a-SiO2 surface at a coverage of 4.1 OH/nm², band of the antisymmetric Si-O stretch of O bonded to two Si (one mode per cell) at the reacting site before the step O-H* + O-SiMe2(NMe2)* → (O)2SiMe2* + HNMe2 (earlier: SiMe2(NMe2)2 binds at O-H and loses NMe2 as HNMe2), 1.5 nm² cell
functional: GGA-PBEsol
remark: not checked against measurements; one small patch, and a learned potential made the glass; rough, from few k-points
IR band intensity per simulation cell (sum over both field directions parallel to the surface): 260 km/mol